Computed values

Compound & Symmetry & Case & Functional & Remark & Result \\
\hline
initially bare Si0.5Ge0.5(100), with buckled dimers (p(2×2)), after adsorbing 6.5 F per nm² & - & removal of one surface atom as GeF4(g), 1.23 nm² cell & r2SCAN+rVV10 & not checked against measurements; a rebuilt layer, which a real surface needn't reach; an upper bound; one random arrangement of the alloy & lowest removal energy found among the sites, with any ligands supplied by the surface 6.16 eV \\
Ge & - & Nb_Ge center, net spin 1 μB at charge 0 and 2 μB at charge -1 & DD-r2SCAN & - & mass-weighted lattice relaxation ΔQ between the 0 and -1 charge states 1.00 amu^½ Å; max. atomic displacement, 0/-1 0.03 angstrom \\
the gas-phase abstraction AlCl3 + SiCl3 → AlCl2 + SiCl4 & - & - & CCSD(T)//ωB97X-D3(BJ) & - & ΔH_rxn at 298 K 27.1 kJ/mol \\
MnP-type NiSi & Pnma & - & optB88-vdW//rev-vdW-DF2 & not checked against measurements & harmonic-level free energy change on formation from the elements at 200 °C -0.422 eV atom⁻¹; harmonic-level free energy change on formation from the elements at 300 °C -0.423 eV atom⁻¹; harmonic-level free energy change on formation from the elements at 400 °C -0.423 eV atom⁻¹ \\
solid phase of Si₂Br₆ & - & molecular crystal, space group C2/m, 1 formula unit per primitive cell & PBE0-D4//rev-vdW-DF2 & the same calculation in rev-vdW-DF2 missed its lab check on differences between like compounds; melting and decomposition are ignored & vapour pressure at 25 °C expressed as log₁₀(p/Pa) -1.3; vapour pressure at 75 °C expressed as log₁₀(p/Pa) 1.0; vapour pressure at 125 °C expressed as log₁₀(p/Pa) 2.6; sublimation temperature T_sub at a vapour pressure of 1 mmHg 381 K \\
an O vacancy in amorphous In-Ga-Zn oxide (In:Ga:Zn = 3:1:2) & - & 168-atom sample no. 2 & HSE06 (relaxed in HSE06) + transition-state theory with r2SCAN prefactors & a learned potential made the glass; not checked against measurements & activation energy for defect diffusion (charge +2, 100–400 °C) 1.39 eV; common logarithm of the pre-exponential diffusion constant D₀ in cm² s⁻¹, charge state +2, 100 to 400 °C -2.4 \\
a-InGaZnO (In:Ga:Zn = 1:1:2) & - & O atom (neighbours Ga at 1.94 Å (which has 4 O), Zn at 1.94 Å (4 O), Zn at 2.03 Å (4 O); 2.32 Å from the defect) at interstitial H (charge 0; as H on metal; nearest metals Zn at 1.8 Å, Zn at 1.8 Å, Ga at 2.5 Å, Zn at 2.9 Å and Zn at 3.0 Å) & r²SCAN & a learned potential made the glass; the structure isn't a minimum in HSE06; this form is never the stable one in HSE06 & isotropic component of the ¹⁷O hyperfine tensor -33.9 MHz; principal ¹⁷O hyperfine coupling constant of smallest magnitude -8.0 MHz; oxygen-17 principal hyperfine parameter A of intermediate magnitude -8.3 MHz; principal ¹⁷O hyperfine coupling constant of largest magnitude -85.3 MHz \\
4H-SiC & P6₃mc & Ta_Si center, 4H polytype, quasi-cubic (k) Si site, charge +1 & PBEsol & from a small supercell, whose images affect the defect strongly & nearest-neighbor Ta–C distance (3 C atoms) 2.01 angstrom; radial force constant kr between Ta and each of its 3 nearest C neighbours 17.5 eV/Å²; interatomic distance r(Ta–C) to the 4th closest C atom 2.03 angstrom; k_stretch(Ta–C) for the 4th nearest C 15.9 eV/Å² \\